First-principles data

When Heusler YPd<sub>2</sub>Pb (#225) is calculated with r²SCAN+rVV10, the formation enthalpy is -0.75 eV per atom.